First-principles data

Crystal  Space group  System  Method  Remark  Result
In3BiSe  P2_1/m  -  DFT-PBEsol  -  unit cell dimension a 6.789 Å; cell length b 4.427 Å; unit-cell parameter c 10.09 Å; calculated density 7.243 g/cm^3; average distance from each atom to its closest neighbor 2.856 Å; conventional unit-cell parameter β 107.0 degrees
HfZr6N7  I4/mmm  O substituting for N (site 2 of 4), 14.3% O  DFT-r2SCAN  -  unit cell dimension a 3.230 Å; unit-cell parameter c 32.15 Å; avg. dopant–NN distance (6 neighbors) 2.304 Å; volumetric strain based on volume per atom -0.068 %
GeAs2Te4  R-3m  Bi atom occupying an As lattice site, 7.14% Bi substitution  r²SCAN+rVV10  -  unit cell dimension a 4.121 Å; unit-cell parameter c 40.53 Å; avg. dopant–NN distance (6 neighbors) 3.107 Å; volumetric strain based on volume per atom 2.389 %
Sr2Pt2Sn  P-1  Zr atom occupying a Sr lattice site, 1 out of 12  DFT-r2SCAN  -  unit cell dimension a 5.903 Å; cell length b 5.835 Å; unit-cell parameter c 8.411 Å; avg. dopant–NN distance (15 neighbors) 3.407 Å; volumetric strain based on volume per atom -2.212 %
Mn2Ni3Si  P6_3/mmc  -  DFT-r2SCAN  -  unit cell dimension a 4.776 Å; unit-cell parameter c 7.291 Å
La3Pt4Ge4  Immm  -  DFT-r2SCAN  -  unit cell dimension a 4.316 Å; cell length b 4.367 Å; unit-cell parameter c 24.99 Å
PtPbAsO6  P312  -  DFT-r2SCAN  -  unit cell dimension a 5.095 Å; unit-cell parameter c 5.042 Å
LiAc2FeO6  Fm-3m  -  DFT-r2SCAN  not the ground state  unit cell dimension a 7.783 Å
Sc4SiTe3  I4/mmm  I atom occupying a Te lattice site (site 1 of 2), 1 out of 15  DFT-r2SCAN  -  unit cell dimension a 5.769 Å; unit-cell parameter c 11.78 Å; avg. dopant–NN distance (6 neighbors) 3.107 Å; volumetric strain based on volume per atom 0.458 %
Ag2HgSnSTe3  Cm  -  DFT-r2SCAN  -  unit cell dimension a 8.811 Å; cell length b 9.010 Å; unit-cell parameter c 7.679 Å
ZrCoNiSn  F-43m  -  DFT-r2SCAN  doubtful: a missing or small moment may come from starting with too little spin, or none  unit cell dimension a 6.240 Å
Mn5Si3-type Zr5Si3  P6_3/mcm  As atom occupying a Si lattice site, 1 out of 12  DFT-r2SCAN  -  unit cell dimension a 7.997 Å; unit-cell parameter c 5.572 Å; avg. dopant–NN distance (11 neighbors) 2.953 Å; volumetric strain based on volume per atom 0.064 %
CuCr5Se8  I-4m2  -  DFT-PBEsol  -  unit cell dimension a 7.308 Å; unit-cell parameter c 10.30 Å
In5Al3Sb8  Amm2  -  DFT-r2SCAN  -  unit cell dimension a 4.533 Å; cell length b 9.068 Å; unit-cell parameter c 25.62 Å
WV2O6  P42/mnm  In substituting for W, 1 in 4  DFT-r2SCAN  -  unit cell dimension a 4.603 Å; unit-cell parameter c 8.957 Å; avg. dopant–NN distance (6 neighbors) 2.149 Å; volumetric strain based on volume per atom 0.273 %
ordered ZnIn0.5Al1.5O4  R-3m  -  DFT-r2SCAN  -  unit cell dimension a 5.784 Å; unit-cell parameter c 14.82 Å